First-principles data

- AlH$_{3}$(N(CH$_{3}$)$_{3}$)(a) → AlH$_{3}$(a) + N(CH$_{3}$)$_{3}$(a) over Mo (110) at a Br precoverage of 5.3 per nm², 1.12 nm² of surface per periodic cell: harmonic transition-state theory on optB88-vdW//rev-vdW-DF2 (remark: the same calculation in rev-vdW-DF2 missed its lab check on clean surfaces' barriers; the layer rearranges into a higher form than its reference, and a lower one may exist; it may split as it lands; only an estimate, as no saddle converged; may be too fast, as any rise to the separated fragments isn't counted) log10 of the forward rate constant in s⁻¹ (200 °C) -3.9, log10 of the forward rate constant in s⁻¹ (300 °C) -0.7, log10 of the forward rate constant in s⁻¹ (400 °C) 1.5
- the reaction CHCHCCH* → C2H2* + CHC* on Al-terminated NiAl(100): harmonic transition-state theory on optB88-vdW//rev-vdW-DF2 (remark: the same calculation in rev-vdW-DF2 missed its lab check on barriers) log10 of the forward rate constant in s⁻¹ (200 °C) -3.7, log10 of the forward rate constant in s⁻¹ (300 °C) -0.7, log10 of the forward rate constant in s⁻¹ (400 °C) 1.4, log10 of the backward rate constant in s⁻¹ (300 °C, per site at unit coverages) -0.5
- CH$_{2}$CHCH$_{2}$* decomposition to CH$_{2}$CHCH* + H* over Co/Si-terminated CoSi(100) with 13.7 atoms/nm² of predeposited silicon, 1.17 nm² of surface per periodic cell: harmonic transition-state theory on RPBE//rev-vdW-DF2 (remark: the surface itself rearranges; the layer rearranges into a higher form than its reference, and a lower one may exist) log10 of the forward rate constant in s⁻¹ (200 °C) -7.0, log10 of the forward rate constant in s⁻¹ (300 °C) -3.4, log10 of the forward rate constant in s⁻¹ (400 °C) -0.9, log10 of the backward rate constant in s⁻¹ (300 °C, per site at unit coverages) -5.5
- the reaction Sc(N(CH3)2)* + H* → Sc* + HN(CH3)2* on Sc/Si-terminated ScSi(010) (axes c < a < b): harmonic transition-state theory on r²SCAN+rVV10//rev-vdW-DF2 (remark: the same calculation in rev-vdW-DF2 missed its lab check on barriers; the saddle is only one stage's, and another may be higher; DFT didn't follow the whole path) log10 of the forward rate constant in s⁻¹ (200 °C, per site at unit coverages) -8.5, log10 of the forward rate constant in s⁻¹ (300 °C, per site at unit coverages) -4.8, log10 of the forward rate constant in s⁻¹ (400 °C, per site at unit coverages) -2.1, log10 of the backward rate constant in s⁻¹ (300 °C, per site at unit coverages) 8.7
- surface reaction AlI$_{2}$* → AlI* + I* over θ-CuAl$_{2}$(101) (Al/Cu termination): harmonic transition-state theory on r²SCAN+rVV10//rev-vdW-DF2 (remark: the same calculation in rev-vdW-DF2 missed its lab check on barriers) log10 of the forward rate constant in s⁻¹ (200 °C) 10.5, log10 of the forward rate constant in s⁻¹ (300 °C) 10.9, log10 of the forward rate constant in s⁻¹ (400 °C) 11.1, log10 of the backward rate constant in s⁻¹ (300 °C, per site at unit coverages) 7.8
- reaction Rh(CH2CHCHCH2)(Cp)* → Rh(CH2CHCHCH)(Cp)* + H* on Rh(111) precovered with 12.7 H per nm², 1.57 nm² of surface per periodic cell: harmonic transition-state theory on RPBE//rev-vdW-DF2 (remark: an adsorbate's ring lies on the surface, and has nearly left its metal; an adsorbed state may be short-lived; may be too fast, as any rise to the separated fragments isn't counted; the reactant is unbound in this method, so this means little) log10 of the forward rate constant in s⁻¹ (200 °C) 0.5, log10 of the forward rate constant in s⁻¹ (300 °C) 2.6, log10 of the forward rate constant in s⁻¹ (400 °C) 4.2
- the reaction cyclo[C(CH2)CCCHCH]* → cyclo[C(CH)CCCHCH]* + H* on Al-terminated D023-ZrAl3(110): harmonic transition-state theory on optB88-vdW//rev-vdW-DF2 (remark: the same calculation in rev-vdW-DF2 missed its lab check on barriers) log10 of the forward rate constant in s⁻¹ (200 °C) -0.5, log10 of the forward rate constant in s⁻¹ (300 °C) 1.9, log10 of the forward rate constant in s⁻¹ (400 °C) 3.6, log10 of the backward rate constant in s⁻¹ (300 °C, per site at unit coverages) 2.6
- decomposition of surface-bound IrH(CO)$_{4}$ to surface-bound Ir(CO)$_{4}$ and H on Ir(111) with 5.8 coadsorbed CO per nm², 1.03 nm² of surface per periodic cell: harmonic transition-state theory on optB88-vdW//rev-vdW-DF2 (remark: the same calculation in rev-vdW-DF2 missed its lab check on clean surfaces' barriers; the layer rearranges into a higher form than its reference, and a lower one may exist; an adsorbed state may be short-lived; it may split as it lands; only an estimate, as no saddle converged; may be too fast, as any rise to the separated fragments isn't counted) log10 of the forward rate constant in s⁻¹ (200 °C) 11.7, log10 of the forward rate constant in s⁻¹ (300 °C) 12.0, log10 of the forward rate constant in s⁻¹ (400 °C) 12.2
- surface step Si$_{2}$H$_{6}$* + Cl* → SiH$_{3}$SiH$_{2}$* + HCl* on the Si-terminated NiSi$_{2}$(111) surface carrying 8.7 preadsorbed Cl per nm², 1.15 nm² of surface per periodic cell: harmonic transition-state theory on RPBE//rev-vdW-DF2 (remark: the surface itself rearranges; the layer rearranges into a higher form than its reference, and a lower one may exist; the barrier may be too high, as the path starts above the reactants' lowest state; a lower path, on which other bonds change too, may exist) log10 of the forward rate constant in s⁻¹ (200 °C, per site at unit coverages) -26.7, log10 of the forward rate constant in s⁻¹ (300 °C, per site at unit coverages) -20.2, log10 of the forward rate constant in s⁻¹ (400 °C, per site at unit coverages) -15.6, log10 of the backward rate constant in s⁻¹ (300 °C, per site at unit coverages) -11.9
- the reaction Al(CH3CH(CH2)CH3)2(EtCp)* → Al(CH3CH(CH2)CH3)2* + (EtCp)* on Al-terminated Ni2Al3(10-11): harmonic transition-state theory on optB88-vdW//rev-vdW-DF2 (remark: the same calculation in rev-vdW-DF2 missed its lab check on barriers; an adsorbate's ring lies on the surface, and has nearly left its metal) log10 of the forward rate constant in s⁻¹ (200 °C) 10.8, log10 of the forward rate constant in s⁻¹ (300 °C) 11.2, log10 of the forward rate constant in s⁻¹ (400 °C) 11.4
- CCO* → C2* + O*, Al/Cu-terminated η2-CuAl(001), axes b < c < a: harmonic transition-state theory on rev-vdW-DF2 (remark: this method missed its lab check on barriers; the surface itself rearranges) log10 of the forward rate constant in s⁻¹ (200 °C) 4.6, log10 of the forward rate constant in s⁻¹ (300 °C) 6.0, log10 of the forward rate constant in s⁻¹ (400 °C) 7.0, log10 of the backward rate constant in s⁻¹ (300 °C, per site at unit coverages) 2.4
- HfHNCl* dissociation to HfHCl* and N* on HfN(100) with mixed Hf/N termination: harmonic transition-state theory on rev-vdW-DF2 (remark: this method missed its lab check on barriers) log10 of the forward rate constant in s⁻¹ (200 °C) -20.0, log10 of the forward rate constant in s⁻¹ (300 °C) -14.3, log10 of the forward rate constant in s⁻¹ (400 °C) -10.3, log10 of the backward rate constant in s⁻¹ (300 °C, per site at unit coverages) 8.1
- fragmentation of surface-bound Ru(CH$_{2}$CHCHCH$_{2}$)(CO)$_{3}$ into surface-bound Ru(CO)$_{3}$ and CH$_{2}$CHCHCH$_{2}$ on the (0001) face of ruthenium initially covered by 1.9 CH$_{2}$CHCHCH$_{2}$/nm², 1.59 nm² of surface per periodic cell: harmonic transition-state theory on rev-vdW-DF2 (remark: this method missed its lab check on clean surfaces' barriers; a ligand is bound by another atom than usual; may be too fast, as any rise to the separated fragments isn't counted) log10 of the forward rate constant in s⁻¹ (200 °C) 2.3, log10 of the forward rate constant in s⁻¹ (300 °C) 4.2, log10 of the forward rate constant in s⁻¹ (400 °C) 5.5
- elementary step CH$_{3}$CHCHC* → CH$_{2}$CHCHC* + H* at the Al/Ru-terminated (110) surface of RuAl: harmonic transition-state theory on r²SCAN+rVV10//rev-vdW-DF2 (remark: the same calculation in rev-vdW-DF2 missed its lab check on barriers; the slab's lower magnetic state isn't used) log10 of the forward rate constant in s⁻¹ (200 °C) 8.4, log10 of the forward rate constant in s⁻¹ (300 °C) 9.0, log10 of the forward rate constant in s⁻¹ (400 °C) 9.4, log10 of the backward rate constant in s⁻¹ (300 °C, per site at unit coverages) 6.9
- SiH$_{2}$Cl$_{2}$* → SiH$_{2}$Cl* + Cl* over Ni-terminated δ-phase Ni$_{2}$Si(100) (setting b < a < c) carrying 22.9 Ni atoms nm⁻², 1.05 nm² of surface per periodic cell: harmonic transition-state theory on optB88-vdW//rev-vdW-DF2 (remark: the same calculation in rev-vdW-DF2 missed its lab check on clean surfaces' barriers; an adsorbed state may be short-lived; it may split as it lands; the path may rise further; only an estimate, as no saddle converged; further bonds break past the saddle) log10 of the forward rate constant in s⁻¹ (200 °C) 12.0, log10 of the forward rate constant in s⁻¹ (300 °C) 12.0, log10 of the forward rate constant in s⁻¹ (400 °C) 12.1
- reaction SiH3N(CH3)2* → N(CH3)2* + SiH3* on Si-terminated tetragonal MoSi2(112) precovered with 4.0 N(CH3)2 per nm², 1.24 nm² of surface per periodic cell: harmonic transition-state theory on r²SCAN+rVV10//rev-vdW-DF2 (remark: the same calculation in rev-vdW-DF2 missed its lab check on clean surfaces' barriers; the surface itself rearranges; DFT didn't follow the whole path; may be too fast, as any rise to the separated fragments isn't counted) log10 of the forward rate constant in s⁻¹ (200 °C) -6.2, log10 of the forward rate constant in s⁻¹ (300 °C) -3.4, log10 of the forward rate constant in s⁻¹ (400 °C) -1.4, log10 of the reaction probability per collision from the gas (300 °C, if the layer doesn't block it) -16.6
- reaction Al(CH3)3I* + Cu* → Al(CH3)2I* + Cu(CH3)* on Cu(111): harmonic transition-state theory on rev-vdW-DF2 (remark: this method missed its lab check on barriers; an adsorbate has partly split; the path may rise further; only an estimate, as no saddle converged) log10 of the forward rate constant in s⁻¹ (200 °C, per site at unit coverages) 6.4, log10 of the forward rate constant in s⁻¹ (300 °C, per site at unit coverages) 7.2, log10 of the forward rate constant in s⁻¹ (400 °C, per site at unit coverages) 7.7
- elementary step SiH$_{2}$F* → SiHF* + H* at the Co/Si-terminated (110) surface of CoSi$_{2}$: harmonic transition-state theory on rev-vdW-DF2 (remark: this method missed its lab check on barriers) log10 of the forward rate constant in s⁻¹ (200 °C) 12.4, log10 of the forward rate constant in s⁻¹ (300 °C) 12.6, log10 of the forward rate constant in s⁻¹ (400 °C) 12.7, log10 of the backward rate constant in s⁻¹ (300 °C, per site at unit coverages) 12.8
- Si$_{2}$Cl$_{6}$* → 2 SiCl$_{3}$* step on the Ni/Si-terminated NiSi(111) surface at a precoverage of 1.7 CH$_{2}$CHCH$_{2}$ per nm², 1.16 nm² of surface per periodic cell: harmonic transition-state theory on RPBE//rev-vdW-DF2 (remark: the layer rearranges into a higher form than its reference, and a lower one may exist; DFT didn't follow the whole path; may be too fast, as any rise to the separated fragments isn't counted; the reactant is unbound in this method, so this means little) log10 of the forward rate constant in s⁻¹ (200 °C) -10.5, log10 of the forward rate constant in s⁻¹ (300 °C) -6.5, log10 of the forward rate constant in s⁻¹ (400 °C) -3.7
- the reaction HfF4* → HfF3* + F* on Si-terminated HfSi(210) (axes b < c < a): harmonic transition-state theory on optB88-vdW//rev-vdW-DF2 (remark: the same calculation in rev-vdW-DF2 missed its lab check on barriers) log10 of the forward rate constant in s⁻¹ (200 °C) 4.7, log10 of the forward rate constant in s⁻¹ (300 °C) 6.3, log10 of the forward rate constant in s⁻¹ (400 °C) 7.3, log10 of the backward rate constant in s⁻¹ (300 °C, per site at unit coverages) 9.1, log10 of the reaction probability per collision from the gas (300 °C) 0.0
- the reaction MoP(PF3)4* → MoP(PF3)3* + PF3* on Mo/N-terminated β-Mo2N(001): harmonic transition-state theory on r²SCAN+rVV10//rev-vdW-DF2 (remark: the same calculation in rev-vdW-DF2 missed its lab check on barriers; a pose with a barely broken bond is lower; the barrier may be too low, as DFT didn't follow the whole path; an earlier saddle may be higher) log10 of the forward rate constant in s⁻¹ (200 °C) 10.6, log10 of the forward rate constant in s⁻¹ (300 °C) 11.0, log10 of the forward rate constant in s⁻¹ (400 °C) 11.3
- N(CH$_{3}$)$_{2}$* → CH$_{3}$NCH$_{2}$* + H* on the Si-terminated Mo$_{5}$Si$_{3}$(110) surface: harmonic transition-state theory on optB88-vdW//rev-vdW-DF2 (remark: the same calculation in rev-vdW-DF2 missed its lab check on barriers) log10 of the forward rate constant in s⁻¹ (200 °C) -2.3, log10 of the forward rate constant in s⁻¹ (300 °C) 0.4, log10 of the forward rate constant in s⁻¹ (400 °C) 2.3, log10 of the backward rate constant in s⁻¹ (300 °C, per site at unit coverages) -2.0
- reaction Ti(CH3CH(CH2)CH3)CpCl2* → Ti(CH3C(CH2)CH3)CpCl2* + H* on Al-terminated γ-TiAl(110): harmonic transition-state theory on optB88-vdW//rev-vdW-DF2 (remark: the same calculation in rev-vdW-DF2 missed its lab check on barriers; the barrier may be far too high, as the path may not begin at the reactant's lowest pose; further bonds break past the saddle) log10 of the forward rate constant in s⁻¹ (200 °C) 6.9, log10 of the forward rate constant in s⁻¹ (300 °C) 7.9, log10 of the forward rate constant in s⁻¹ (400 °C) 8.7, log10 of the backward rate constant in s⁻¹ (300 °C, per site at unit coverages) 9.1
- transfer of one chlorine atom from Al(CH$_{3}$)$_{2}$Cl* to the surface, leaving Al(CH$_{3}$)$_{2}$*, on RhAl(110) (Al/Rh-terminated, 7.9 preadsorbed CH$_{3}$/nm²), 1.01 nm² of surface per periodic cell: harmonic transition-state theory on rev-vdW-DF2 (remark: this method missed its lab check on clean surfaces' barriers; the saddle has no imaginary mode on a rigid slab; the layer rearranges into a higher form than its reference, and a lower one may exist; may be too fast, as any rise to the separated fragments isn't counted) log10 of the forward rate constant in s⁻¹ (200 °C) -15.2, log10 of the forward rate constant in s⁻¹ (300 °C) -10.7, log10 of the forward rate constant in s⁻¹ (400 °C) -7.6, log10 of the reaction probability per collision from the gas (300 °C, if the layer doesn't block it) -23.3